First-principles data

According to DD-PBE0 on HSE06 geometries, Nb on Hf's site next to interstitial F in monoclinic HfO2 (P21/c) (charge -2, spin 1, about C1 symmetry, nucleus: F with 3 Hf at 2.19 to 2.40 Å and 5 O at 2.28 to 2.51 Å, part of the defect, 3.26 Å from the atom with the most spin) has a ¹⁹F isotropic hyperfine interaction A_iso of 1.47 MHz, a ¹⁹F dipolar hyperfine coupling T (A∥ = A_iso + 2T) of 2.95 MHz and a site spin magnetisation (Voronoi-cell integration) of 0.007 electrons.
At the HSE06 level, F on the O site paired with Hf on the Zr site (FO–HfZr) in monoclinic zirconia (No. 14) (charge 0, spin 1/2, on the O site with 3 Zr at a mean 2.09 Å, about C1 symmetry, nucleus: F with 1 Hf at 2.12 Å and 2 Zr at 2.23 to 2.29 Å, part of the defect, 2.23 Å from the atom with the most spin) (remark: in a test radical the isotropic part was over 25% off the all-electron value) shows a ¹⁹F isotropic hyperfine interaction A_iso of 19.8 MHz and a ¹⁹F dipolar hyperfine coupling T (A∥ = A_iso + 2T) of 23.3 MHz.
At the PBEsol on HSE06 geometries level, F on O's site next to Zr on La's site in hexagonal La2O3 (P-3m1) (charge -1, spin 1/2, on the O site with 6 La at a mean 2.73 Å, about C1 symmetry, nucleus: F with 5 La at 2.61 to 2.93 Å and 2 O at 2.94 to 2.98 Å, part of the defect, 2.77 Å from the atom with the most spin) (remark: the cell is far too small for this state; in a test radical the isotropic part was over 25% off the all-electron value) shows a ¹⁹F isotropic hyperfine interaction A_iso of 5.43 MHz and a ¹⁹F dipolar hyperfine coupling T (A∥ = A_iso + 2T) of 0.66 MHz.
At the r2SCAN on HSE06 geometries level, Be on the Ga site paired with F on the O site (BeGa–FO) in beta-gallium oxide (No. 12) (charge +1, spin 1/2, on the Ga site with 4 O at a mean 1.84 Å and the O site with 3 Ga at a mean 1.91 Å, about C1 symmetry, nucleus: F with 1 Be at 1.71 Å, part of the defect, 2.63 Å from the atom with the most spin) (remark: in a test radical the isotropic part was over 25% off the all-electron value) shows a ¹⁹F isotropic hyperfine interaction A_iso of 6.40 MHz and a ¹⁹F dipolar hyperfine coupling T (A∥ = A_iso + 2T) of 18.0 MHz.